{"compound": "Li2MgTiO4", "space_group": "P2/m", "method": "r2SCAN+rVV10", "mass per unit volume [g/cc]": 3.49, "E_coh [eV/atom]": 5.57}
{"compound": "Hf5Ge2Sb2", "space_group": "Cmce", "method": "r²SCAN", "mass per unit volume [g/cc]": 11.46, "decomposition energy (negative if stable) [meV atom⁻¹]": 11, "E_coh [eV/atom]": 5.65, "total density of states (TDOS) at EF [per eV per atom]": 0.37}
{"compound": "trigonal zirconium molybdate", "space_group": "P-31c", "method": "r2SCAN+rVV10", "mass per unit volume [g/cc]": 4.05, "decomposition energy (negative if stable) [meV atom⁻¹]": 29, "E_coh [eV/atom]": 6.24, "observed": "ZrMo2O8 (phase not stated): density 3.9 g/cm³"}
{"compound": "YInSe3", "space_group": "R3m", "method": "r2SCAN+rVV10", "mass per unit volume [g/cc]": 5.12, "decomposition energy (negative if stable) [meV atom⁻¹]": 26, "E_coh [eV/atom]": 4.43}
{"compound": "VS3", "space_group": "P2_1/m", "method": "r2SCAN+rVV10", "mass per unit volume [g/cc]": 3.43, "decomposition energy (negative if stable) [meV atom⁻¹]": 23, "E_coh [eV/atom]": 4.33}
{"compound": "CuZnGa4", "space_group": "P4/mmm", "method": "r²SCAN", "mass per unit volume [g/cc]": 6.95, "decomposition energy (negative if stable) [meV atom⁻¹]": 50, "E_coh [eV/atom]": 2.79, "total density of states (TDOS) at EF [per eV per atom]": 0.28}
{"compound": "Sc5SiTe4", "space_group": "I4/m", "method": "r2SCAN+rVV10", "mass per unit volume [g/cc]": 5.19, "decomposition energy (negative if stable) [meV atom⁻¹]": 20, "E_coh [eV/atom]": 4.85, "total density of states (TDOS) at EF [per eV per atom]": 0.43}
{"compound": "trimanganese silicide", "space_group": "I-4", "method": "r²SCAN", "mass per unit volume [g/cc]": 5.83, "decomposition energy (negative if stable) [meV atom⁻¹]": 86, "E_coh [eV/atom]": 3.79, "total density of states (TDOS) at EF [per eV per atom]": 0.43, "observed": "Mn3Si (low temperature form, Fm-3m): density 6.71 g/cm³ (pycnometry)"}
{"compound": "Ti5N2", "space_group": "C2/c", "method": "r²SCAN", "mass per unit volume [g/cc]": 4.83, "decomposition energy (negative if stable) [meV atom⁻¹]": 30, "E_coh [eV/atom]": 5.92, "total density of states (TDOS) at EF [per eV per atom]": 0.52}
{"compound": "PdSbSe", "space_group": "P2_13", "method": "LDA", "mass per unit volume [g/cc]": 8.30, "decomposition energy (negative if stable) [meV atom⁻¹]": -73, "total density of states (TDOS) at EF [per eV per atom]": 0.40, "observed": "density 8.09 g/cm³ (milotaite, calculated from X-ray cell)"}
{"compound": "Mg4TeSe2S", "space_group": "Pmn21", "method": "r²SCAN", "mass per unit volume [g/cc]": 3.19, "decomposition energy (negative if stable) [meV atom⁻¹]": 18, "E_coh [eV/atom]": 3.54}
{"compound": "SnTe2", "space_group": "P-3m1", "method": "HSE06+D3", "mass per unit volume [g/cc]": 7.16, "decomposition energy (negative if stable) [meV atom⁻¹]": 53}
{"compound": "cubic perovskite barium bismuthate", "method": "GGA-PBEsol", "mass per unit volume [g/cc]": 7.93, "decomposition energy (negative if stable) [meV atom⁻¹]": 32, "total density of states (TDOS) at EF [per eV per atom]": 0.17, "observed": "BaBiO3 (orthorhombic): density 7.88 g/cm³"}
{"compound": "K6MgO4", "space_group": "P6_3mc", "method": "r2SCAN+rVV10", "mass per unit volume [g/cc]": 2.69, "decomposition energy (negative if stable) [meV atom⁻¹]": -19, "E_coh [eV/atom]": 3.27}
{"compound": "NbV2P", "space_group": "P4_2/n", "method": "r²SCAN", "mass per unit volume [g/cc]": 6.65, "decomposition energy (negative if stable) [meV atom⁻¹]": 97, "E_coh [eV/atom]": 5.48, "total density of states (TDOS) at EF [per eV per atom]": 0.60}
{"compound": "TbMg", "space_group": "Fd-3m", "method": "r²SCAN", "mass per unit volume [g/cc]": 5.50, "total density of states (TDOS) at EF [per eV per atom]": 0.93}
{"compound": "Sc4GeTe4", "space_group": "C2/m", "method": "r2SCAN+D4", "mass per unit volume [g/cc]": 5.29, "decomposition energy (negative if stable) [meV atom⁻¹]": 4, "total density of states (TDOS) at EF [per eV per atom]": 0.08}
{"compound": "Ba2BiInSe5", "space_group": "Cmc21", "method": "r2SCAN+rVV10", "mass per unit volume [g/cc]": 6.04, "decomposition energy (negative if stable) [meV atom⁻¹]": -24, "E_coh [eV/atom]": 4.03, "observed": "density 6.049 g/cm³ (single crystal, 293 K, X-ray density, single-crystal X-ray diffraction)"}
{"compound": "Mg5ZnN4", "space_group": "Pmmn", "method": "r2SCAN+rVV10", "mass per unit volume [g/cc]": 3.34, "decomposition energy (negative if stable) [meV atom⁻¹]": 93, "E_coh [eV/atom]": 3.73}
{"compound": "Ag5Si2", "space_group": "Cmcm", "method": "r²SCAN", "mass per unit volume [g/cc]": 8.14, "decomposition energy (negative if stable) [meV atom⁻¹]": 282, "E_coh [eV/atom]": 3.10, "total density of states (TDOS) at EF [per eV per atom]": 0.36}
{"compound": "MgCdSi2P4", "space_group": "I-4", "method": "r2SCAN+rVV10", "mass per unit volume [g/cc]": 3.15, "decomposition energy (negative if stable) [meV atom⁻¹]": -2, "E_coh [eV/atom]": 3.77}
{"compound": "BaLa2ZnO5", "space_group": "I4/mcm", "method": "r²SCAN", "mass per unit volume [g/cc]": 6.74, "decomposition energy (negative if stable) [meV atom⁻¹]": -18, "E_coh [eV/atom]": 5.90}
{"compound": "brannerite-type zinc metavanadate", "method": "r2SCAN+U", "mass per unit volume [g/cc]": 4.37, "decomposition energy (negative if stable) [meV atom⁻¹]": 5, "observed": "ZnV2O6 (C2): density 4350 kg/m³, or 4.35 g/cm³"}
{"compound": "Heusler PrAg2In", "method": "r²SCAN", "mass per unit volume [g/cc]": 8.66, "decomposition energy (negative if stable) [meV atom⁻¹]": -6, "total density of states (TDOS) at EF [per eV per atom]": 0.32}
{"compound": "Mg2RuH6", "space_group": "Fm-3m", "method": "r²SCAN", "mass per unit volume [g/cc]": 3.59, "decomposition energy (negative if stable) [meV atom⁻¹]": -94, "E_coh [eV/atom]": 3.04}
{"compound": "Sr5Al6O14", "space_group": "Cmc2_1", "method": "r²SCAN", "mass per unit volume [g/cc]": 3.94, "decomposition energy (negative if stable) [meV atom⁻¹]": 20, "E_coh [eV/atom]": 6.08}
{"compound": "AlSb2Te", "space_group": "P4/mmm", "method": "r2SCAN+rVV10", "mass per unit volume [g/cc]": 6.09, "decomposition energy (negative if stable) [meV atom⁻¹]": 223, "E_coh [eV/atom]": 3.00, "total density of states (TDOS) at EF [per eV per atom]": 0.44}
{"compound": "BaMg5Bi4", "space_group": "P-3m1", "method": "r2SCAN+rVV10", "mass per unit volume [g/cc]": 5.93, "decomposition energy (negative if stable) [meV atom⁻¹]": 7, "E_coh [eV/atom]": 2.69}
{"compound": "YHf3N4", "space_group": "P6_3/mmc", "method": "r²SCAN", "mass per unit volume [g/cc]": 11.57, "decomposition energy (negative if stable) [meV atom⁻¹]": 39, "E_coh [eV/atom]": 7.25, "total density of states (TDOS) at EF [per eV per atom]": 0.28}
{"compound": "Zr3NbC4", "space_group": "Cmmm", "method": "r²SCAN", "mass per unit volume [g/cc]": 6.85, "decomposition energy (negative if stable) [meV atom⁻¹]": 1, "E_coh [eV/atom]": 7.66, "total density of states (TDOS) at EF [per eV per atom]": 0.21}
{"compound": "Rb2GeS3", "space_group": "C2/m", "method": "r²SCAN", "mass per unit volume [g/cc]": 3.03, "decomposition energy (negative if stable) [meV atom⁻¹]": -29, "E_coh [eV/atom]": 3.49}
{"compound": "Si2Se", "space_group": "P2_12_12", "method": "r2SCAN+rVV10", "mass per unit volume [g/cc]": 3.39, "decomposition energy (negative if stable) [meV atom⁻¹]": 157, "E_coh [eV/atom]": 4.21}